According to r2SCAN+rVV10, Hg4BeSe5 (I-4) (remark: without LO-TO splitting) has a maximum zone-center phonon frequency (no LO-TO splitting) of 450 cm^-1.